Formula, Space group, Theory, Elastic constant C46 [GPa]
monoclinic InVO2, "C2/m, No. 12", r2SCAN+U, -7.9
LiCaGaN2, P21/c, r2SCAN, 16.6